First-principles data

gaseous AsH(CF3), name: hydrido(trifluoromethyl)arsenic / binary-encounter-Bethe (BEB) theory on G0W0 levels//ωB97X-D3(BJ) (remark: not checked against measurements) / electron-impact TICS at 10 eV 0.00729 Å² / electron-impact TICS at 12 eV 0.240 Å² / electron-impact TICS at 15 eV 0.894 Å² / electron-impact TICS at 20 eV 2.35 Å² / electron-impact TICS at 30 eV 5.10 Å² / electron-impact TICS at 50 eV 7.73 Å²
gaseous SbCl2(SMe), name: dichloro(methanethiolato)antimony / binary-encounter-Bethe (BEB) theory on Hartree-Fock orbitals with an ωB97M-V threshold (remark: not checked against measurements) / electron-impact TICS at 10 eV 0.105 Å² / electron-impact TICS at 12 eV 0.800 Å² / electron-impact TICS at 15 eV 2.88 Å²